Computed values

Task: estimate the r²SCAN molecular dynamics result for the recoil ejection of H from the surface of β-phase Si3N4(0001) with Si–H at 6.0 per nm² and NH at 6.0 per nm² (hydrogen at a depth of 0.37 Å from the slab's highest atom, attached through 1 H–N bond, recoiling perpendicularly outward, 0 K, 1.50 nm² cell) (remark: not checked against measurements).
Answer: outward kinetic energy left to the H once it has escaped (estimated after a recoil of 5.23 eV) 0.16 eV and outward kinetic energy left to the H once it has escaped (estimated after a recoil of 7.047 eV) 2.07 eV